Simulation summary

HSE06 ΔSCF on r2SCAN+rVV10 geometries gives a C atom (in C3H5O2; bonded to 3 H and C) of reacted EtCOOH (split into C3H5O2 (on Hf) and H (on O)) on pristine (-111) facet of m-HfO<sub>2</sub> (coverage 0.76 per nm²) (remark: its lab check passed, but had no case like this; other products may be lower) a C 1s core ionization energy (relative to the vacuum level of the surface with no adsorbate, calibrated using one experimental peak) of 290.21 eV.

HSE06 ΔSCF on r2SCAN+rVV10 geometries gives a C atom (bonded to 3 F and C; one of 2 alike) of intact adsorbed hexafluoroacetylacetone (enol) on clean (10-10)-oriented AlN surface (coverage 1.08 per nm²) (remark: its lab check passed, but had no case like this; at best metastable, as a reacted form is lower; less sure, as electrons probably drifted into a level that the hole pulls down) a C 1s core ionization energy (relative to the vacuum level of the surface with no adsorbate, calibrated using one experimental peak) of 297.72 eV.

PBEsol ΔSCF on r2SCAN+rVV10 geometries gives a C atom (in C2H5N; bonded to 2 H and N, and to Rh of the surface) of the adsorbed product of the step NMe2* → MeN=CH2* + H* (earlier: NMe2 is adsorbed alone) on uncovered (111) face of rhodium (coverage 1.01 per nm²) (remark: its lab check passed, but had no case like this; the product may have lower forms) a C 1s core-level binding energy relative to E<sub>F</sub> (calibrated against one experimental peak) of 284.15 eV.

HSE06 ΔSCF on r2SCAN+rVV10 geometries predicts that a C atom (bonded to 3 F and C; one of 2 alike) of intact adsorbed hexafluoroacetylacetone (enol) on amorphous Si<sub>2</sub>N<sub>2</sub>O surface with NH<sub>2</sub>, OH and NH densities of 1.7, 3.4 and 3.4 nm⁻², respectively (coverage 0.85 per nm²) (remark: its lab check passed, but had no case like this; one small patch, and a learned potential made the glass; the surface is metastable, as it has a lower form; at best metastable, as a reacted form is lower) has a C 1s core ionization energy (relative to the vacuum level of the surface with no adsorbate, calibrated using one experimental peak) of 297.64 eV.

PBEsol ΔSCF on r2SCAN+rVV10 geometries predicts that a C atom (in CF2; bonded to 2 F, and to C and Si of the surface) of reacted CF2 (turned into C2H3F2 (with CH3 from the slab, on Si)) on CH<sub>3</sub>-terminated Si(111) (one CH<sub>3</sub> per surface Si atom) (coverage 0.87 per nm²) (remark: other products may be lower) has a C 1s core ionization energy (relative to the vacuum level of the surface with no adsorbate, calibrated using one experimental peak) of 292.45 eV.

HSE06 ΔSCF on r2SCAN+rVV10 geometries gives a C atom (in CHF; bonded to H and F, and to N of the surface) of reacted CHF3 (split into CHF (on N) and 2 × F (on Si)) on clean (0001) surface of β-Si<sub>3</sub>N<sub>4</sub> (coverage 0.67 per nm²) (remark: its lab check passed, but had no case like this; the surface is metastable, as it has a lower form; other products may be lower; less sure, as electrons probably drifted into a level that the hole pulls down) a C 1s core ionization energy (relative to the vacuum level of the surface with no adsorbate, calibrated using one experimental peak) of 294.63 eV.

r2SCAN ΔSCF on r2SCAN+rVV10 geometries gives a C atom (bonded to H, 2 C and Pt, and to Al of the surface) of intact adsorbed Pt(MeCp)Me3 on amorphous Al2O3 with 7.2 F per nm² (coverage 0.90 per nm²) (remark: its lab check passed, but had no case like this; one small patch, and a learned potential made the glass; the surface is metastable, as it has a lower form) a C 1s core ionization energy (relative to the vacuum level of the surface with no adsorbate, calibrated using one experimental peak) of 290.77 eV.

PBEsol ΔSCF on r2SCAN+rVV10 geometries predicts that a C atom (bonded to H, 2 C and Mg; C-C 1.37 to 1.48 Å, C-Mg 2.34 Å) of intact adsorbed MgCp2 on dried amorphous SiO2, with strained, exposed Si and 1.4 free OH per nm² (coverage 0.69 per nm²) (remark: its lab check passed, but had no case like this; one small patch, and a learned potential made the glass; the surface is metastable, as it has a lower form; partly dissociated, with a bond stretched by over 18%; at best metastable, as a reacted form is lower; less sure, as electrons probably drifted into a level that the hole pulls down) has a C 1s core ionization energy (relative to the vacuum level of the surface with no adsorbate, calibrated using one experimental peak) of 290.84 eV.

HSE06 ΔSCF on r2SCAN+rVV10 geometries gives a C atom (bonded to 3 H and C; one of 2 alike) of intact adsorbed AlMe2(OiPr) on hydroxylated (-111) face of monoclinic-phase ZrO<sub>2</sub> bearing 4.5 bridging OH groups per square nanometer (coverage 0.75 per nm²) (remark: its lab check passed, but had no case like this; a bond of the surface opens) a C 1s core ionization energy (relative to the vacuum level of the surface with no adsorbate, calibrated using one experimental peak) of 289.30 eV.

r2SCAN ΔSCF on r2SCAN+rVV10 geometries gives a C atom (in CH3; bonded to 3 H, and to Pt of the surface) of the adsorbed product of the step OMe* → O* + CH3* (earlier: OMe is adsorbed alone) on bare Pt(111) (coverage 0.94 per nm²) (remark: the program warned about the relaxation's electronic state; the product may have lower forms) a C 1s core-level binding energy relative to E<sub>F</sub> (calibrated against one experimental peak) of 282.98 eV.

PBEsol ΔSCF on r2SCAN+rVV10 geometries predicts that a C atom (in C5HF6O2; bonded to O and 2 C; one of 2 alike) of reacted hexafluoroacetylacetone (enol) (split into C5HF6O2 (on Zn) and H (on O)) on fluorinated ZnO(10-10) (wurtzite) with F at 11.9 per nm² (coverage 0.75 per nm²) (remark: its lab check passed, but had no case like this; the surface is metastable, as it has a lower form; other products may be lower; less sure, as electrons probably drifted into a level that the hole pulls down) has a C 1s core ionization energy (relative to the vacuum level of the surface with no adsorbate, calibrated using one experimental peak) of 293.37 eV.

PBEsol ΔSCF on r2SCAN+rVV10 geometries gives a C atom (in CH3Al; bonded to 3 H and Al) of reacted AlMe3 (split into CH3Al (on O), CH3 (on O) and CH3CuO (with CuO from the slab, with no bond to the surface)) on clean (111)-oriented Cu<sub>2</sub>O surface (coverage 0.81 per nm²) (remark: its lab check passed, but had no case like this; another termination may be more stable; the surface is metastable, as it has a lower form; includes a rearrangement of the slab; other products may be lower) a C 1s core ionization energy (relative to the vacuum level of the surface with no adsorbate, calibrated using one experimental peak) of 288.84 eV.